DFT results

Q: What does ωB97M-V/SMD//B3LYP-D4 give for the first intermediate in the aqueous cleavage of the Si-O bond of Si(OSiH3)2(OH)-OSiH3 (a cluster model of SiO2) by HF with acetic acid (3 further explicit waters, etchant at 1 mol/L, its parts already together, associative path; at this point: adduct)?
A: The Si-O WBO (bond to leaving group) is 0.51, the IAO charge on the central Si atom is 1.90 e, the intrinsic atomic orbital (IAO) charge of the departing oxygen is -1.00 e and the new-bond Si–F Wiberg index is 0.46.

Q: What does ωB97M-V/SMD//B3LYP-D4 give for the intermediate in the aqueous cleavage of the Si-O bond of Si(OH)3-OSiH3 (a cluster model of SiO2) by acid hydrolysis with H3O⁺ (2 further explicit waters, etchant at 1 mol/L, associative path; at this point: adduct)?
A: The Si-O WBO (bond to leaving group) is 0.41, the IAO charge on the central Si atom is 1.90 e and the intrinsic atomic orbital (IAO) charge of the departing oxygen is -0.84 e.

Q: What does ωB97M-V/SMD//B3LYP-D4 give for the first transition state in the aqueous cleavage of the Si-O bond of Si(C3H7)(OH)2-OSiH3 (a cluster model of a low-k film or a silane's monolayer) by HF2⁻ (3 further explicit waters, etchant at 1 mol/L, associative path; at this point: Si-F forms)?
A: The Si-O WBO (bond to leaving group) is 0.63, the IAO charge on the central Si atom is 1.78 e, the intrinsic atomic orbital (IAO) charge of the departing oxygen is -1.03 e and the Wiberg bond order (WBO) of the forming silicon–fluorine bond is 0.22.

Q: What does ωB97M-V/SMD//B3LYP-D4 give for the intermediate in the aqueous cleavage of the Si-O bond of Si(OH)2F-OSiH3 (a cluster model of SiO2) by HF2⁻ (3 further explicit waters, etchant at 1 mol/L, associative path; at this point: adduct)?
A: The Si-O WBO (bond to leaving group) is 0.68, the IAO charge on the central Si atom is 1.95 e and the intrinsic atomic orbital (IAO) charge of the departing oxygen is -1.02 e.

Q: What does ωB97M-V/SMD//B3LYP-D4 give for the second transition state in the aqueous cleavage of the Si-O bond of Si(CH3)2F-OSiH3 (a cluster model of a low-k organosilicate) by water (3 further explicit waters, in pure water, associative path; at this point: Si-O breaks and H transfer)?
A: The Si-O WBO (bond to leaving group) is 0.38, the IAO charge on the central Si atom is 1.71 e and the intrinsic atomic orbital (IAO) charge of the departing oxygen is -0.96 e.

Task: estimate the ωB97M-V/SMD//B3LYP-D4 result for the second transition state in the aqueous cleavage of the Si-O bond of Si(OSiH3)2(NH2)-OSiH3 (a cluster model of silicon oxynitride) by water (helped by H3PO4) (3 further explicit waters, etchant at 1 mol/L, associative path; at this point: H transfer).
Answer: Si-O WBO (bond to leaving group) 0.70, IAO charge on the central Si atom 1.86 e and intrinsic atomic orbital (IAO) charge of the departing oxygen -1.01 e

Task: estimate the ωB97M-V/SMD//B3LYP-D4 result for the intermediate in the aqueous cleavage of the Si-O bond of Si(NH2)(OH)2-OSiH3 (a cluster model of silicon oxynitride) by OH⁻ (3 further explicit waters, etchant at 1 mol/L, associative path; at this point: adduct).
Answer: Si-O WBO (bond to leaving group) 0.50, IAO charge on the central Si atom 1.81 e and intrinsic atomic orbital (IAO) charge of the departing oxygen -1.02 e

Q: What does ωB97M-V/SMD//B3LYP-D4 give for the first transition state in the aqueous cleavage of the Si-O bond of SiH2(OSiH3)-OSiH3 (a cluster model of hydrogen silsesquioxane) by water (helped by H3PO4) (3 further explicit waters, etchant at 1 mol/L, associative path; at this point: Si-O forms and 3 H transfers)?
A: The Si-O WBO (bond to leaving group) is 0.46, the IAO charge on the central Si atom is 1.33 e, the intrinsic atomic orbital (IAO) charge of the departing oxygen is -0.98 e and the Wiberg bond order (WBO) of the forming silicon–oxygen bond is 0.50.

Task: estimate the ωB97M-V/SMD//B3LYP-D4 result for the first transition state in the aqueous cleavage of the Si-O bond of Si(OSi(OH)3)(OH)2-OSi(OH)3 (a cluster model of SiO2) by H3PO4 (3 further explicit waters, etchant at 1 mol/L, associative path; at this point: Si-O forms).
Answer: Si-O WBO (bond to leaving group) 0.68, IAO charge on the central Si atom 1.90 e, intrinsic atomic orbital (IAO) charge of the departing oxygen -1.02 e and Wiberg bond order (WBO) of the forming silicon–oxygen bond 0.28

Task: estimate the ωB97M-V/SMD//B3LYP-D4 result for the first transition state in the aqueous cleavage of the Si-O bond of Si(OH)3-OCH3 (a cluster model of deposited SiO2) by OH⁻ (3 further explicit waters, etchant at 1 mol/L, associative path; at this point: Si-O forms).
Answer: Si-O WBO (bond to leaving group) 0.65, IAO charge on the central Si atom 1.88 e, intrinsic atomic orbital (IAO) charge of the departing oxygen -0.78 e and Wiberg bond order (WBO) of the forming silicon–oxygen bond 0.21

Q: What does ωB97M-V/SMD//B3LYP-D4 give for the first transition state in the aqueous cleavage of the Si-O bond of Si(OH)3-OSi(OH)3 (a cluster model of SiO2) by H2SO4 (3 further explicit waters, etchant at 1 mol/L, its parts already together, associative path; at this point: Si-O forms and H transfer)?
A: The Si-O WBO (bond to leaving group) is 0.71, the IAO charge on the central Si atom is 1.91 e, the intrinsic atomic orbital (IAO) charge of the departing oxygen is -1.02 e and the Wiberg bond order (WBO) of the forming silicon–oxygen bond is 0.25.

Task: estimate the ωB97M-V/SMD//B3LYP-D4 result for the SiO2 model cluster Si(OH)F2-OSiH3 at the third transition state of its silicon–oxygen bond cleavage by H3PO4 in aqueous medium (3 further explicit waters, etchant at 1 mol/L, associative path; at this point: Si-O breaks).
Answer: Si-O WBO (bond to leaving group) 0.20, IAO charge on the central Si atom 2.02 e and intrinsic atomic orbital (IAO) charge of the departing oxygen -0.88 e